bare NiSi(010), in the setting Pnma, whose b is the shortest axis, Cl atom (bonded to Si of the surface; one of 2 alike) of reacted SnCl4 (split into Cl2Sn (on Ni and Si) and 2 × Cl (on Si)), coverage 0.89 per nm² / PBEsol ΔSCF on r2SCAN+rVV10 geometries (remark: its lab check passed, but had no case like this; the thin slab distorts; the surface is metastable, as it has a lower form; other products may be lower) / core-level Cl 2p3/2 binding energy (from the Fermi level, calibrated to one measured line): 198.76 eV
p(2×2)-O/Ir(111) (0.25 ML, fcc hollow), Cl atom (bonded to 3 Ir of the surface) of reacted ClF3 (split into Cl (on Ir) and 3 × F (on Ir)), adsorption density 0.98 nm⁻² / PBEsol ΔSCF on r2SCAN+rVV10 geometries (remark: its lab check passed, but had no case like this; other products may be lower) / core-level Cl 2p3/2 binding energy (from the Fermi level, calibrated to one measured line): 198.21 eV
bare (0001) surface of α-Al2O3, Cl atom (bonded to Ta, and to Al of the surface; one of 3 alike) of intact adsorbed TaCl5, adsorption density 0.73 nm⁻² / HSE06 ΔSCF on r2SCAN+rVV10 geometries (remark: its lab check passed, but had no case like this) / core-level Cl 2p3/2 binding energy (from the vacuum level of the adsorbate-free surface, calibrated to one measured line): 204.79 eV
OH-terminated anatase TiO2(001) (4.7 terminal OH nm⁻²), Cl atom (in ClMoO2; bonded to Mo) of the adsorbed product of the step O-H* + MoO2Cl2 → O-MoO2Cl* + HCl, adsorption density 0.78 nm⁻² / r2SCAN ΔSCF on r2SCAN+rVV10 geometries (remark: its lab check passed, but had no case like this; the real surface's full reconstruction is left out; the product may have lower forms) / core-level Cl 2p3/2 binding energy (from the vacuum level of the adsorbate-free surface, calibrated to one measured line): 204.72 eV
CH3-functionalized a-SiO2 with 4.1 Si-CH3 sites per nm², Cl atom (in Cl3Hf; bonded to Hf; one of 3 alike) of reacted HfCl4 (split into Cl3Hf (on O) and Cl (on Si)), adsorption density 0.69 nm⁻² / PBEsol ΔSCF on r2SCAN+rVV10 geometries (remark: its lab check passed, but had no case like this; one small patch, and a learned potential made the glass; other products may be lower) / core-level Cl 2p3/2 binding energy (from the vacuum level of the adsorbate-free surface, calibrated to one measured line): 204.70 eV
pristine p(2×2)-reconstructed Si(100) with buckled dimers, Cl atom (bonded to Si of the surface) of reacted TaCl5 (split into Cl4Ta (on Si) and Cl (on Si)), adsorption density 0.85 nm⁻² / r2SCAN ΔSCF on r2SCAN+rVV10 geometries (remark: its lab check passed, but had no case like this; other products may be lower) / core-level Cl 2p3/2 binding energy (from the vacuum level of the adsorbate-free surface, calibrated to one measured line): 203.98 eV
hydroxylated (-111) surface of monoclinic HfO2 with 2.3 terminal and 2.3 bridging OH groups per nm², Cl atom (bonded to Mo, and to Hf of the surface; Cl-Mo 2.77 Å, Cl-surface Hf 2.56 Å) of intact adsorbed MoOCl4, adsorption density 0.76 nm⁻² / HSE06 ΔSCF on r2SCAN+rVV10 geometries (remark: its lab check passed, but had no case like this; partly dissociated, with a bond stretched by over 18%; a bond of the surface opens) / core-level Cl 2p3/2 binding energy (from the vacuum level of the adsorbate-free surface, calibrated to one measured line): 203.44 eV
amorphous InGaZnO4 with 6.9 OH per nm², Cl atom (in Cl3Ti; bonded to Ti, and to Ga of the surface) of the adsorbed product of the step O-H* + TiCl4 → O-TiCl3* + HCl, coverage 0.86 per nm² / r2SCAN ΔSCF on r2SCAN+rVV10 geometries (remark: its lab check passed, but had no case like this; one small patch, and a learned potential made the glass; the surface is metastable, as it has a lower form; the product may have lower forms) / core-level Cl 2p3/2 binding energy (from the vacuum level of the adsorbate-free surface, calibrated to one measured line): 204.13 eV